DFT results

We ran PBE0 on FrCsKLaI$_6$ (space group No. 216) and found that its calculated bandgap energy is 5.2 eV.